Simulation summary

Compound, Space group, Case, Functional, Remark, Result
ScRhAu2, P4/mmm, "(100) surface, ScAu termination above RhAu", DFT-r2SCAN, -, workfunction 4.4 eV
1:2 ordered perovskite Ba3CaNb2O9, -, "(01-12) surface, half a plane of O termination above BaNb, from the bulk band edges", DFT-r2SCAN, -, conduction band minimum below the vacuum level 2.2 eV
BiSb3Te6, R-3m, "Te antisite on the Sb site, optimal growth conditions for forming the defect", r²SCAN+rVV10 with HSE06 band edges, further charges may be stable, charge-state +1 formation energy (EF at the VB maximum) 0.40 eV; charge-state 0 formation energy (EF at the VB maximum) 0.77 eV; charge-state -1 formation energy (EF at the VB maximum) 1.13 eV
Heusler ScNi2Sn, Fm-3m, "(100) surface, ScSn termination above 2 Ni", DFT-r2SCAN, -, workfunction 3.7 eV
Ca2CuZn2P3, P6_3/mmc, "(0001) surface, Zn termination above P", DFT-r2SCAN, -, surface formation energy 0.6 J m-2
Sc2HfAl, P4/mmm, -, DFT-r2SCAN, -, N(EF) with SOC 0.97 per eV per atom; cohesive energy with SOC 4.61 eV/atom
SiC, P63mc, "S migration by the vacancy mechanism, 4H, on Si's site, paired with a vacancy of Si, charge -2", DFT-HSE06, -, ΔEm for migration in the (0 0 1) plane 4.64 eV; highest solute-jump saddle-point energy Esp 4.21 eV
orthorhombic Lu2Mo3O12, -, "F dopant on an O site, 8d site (0.24, 0.32, 0.48)", r²SCAN with HSE06 band edges, further charges may be stable, "ZPL for capture of a valence-band hole (initial charge state 0) 4.07 eV; structural relaxation energy after a defect of charge 0 captures a hole 1.42 eV; mean phonon energy of the q → q + 1 hole-capture transition with q = 0 68 meV; classical energy barrier for hole capture by multiphonon emission at charge 0 1.24 eV; photoluminescence peak energy for radiative recombination of a valence-band hole with the defect in charge state 0 2.65 eV; spectral width of the emission at T = 300 K (h⁺ capture, initial q = 0) 0.78 eV"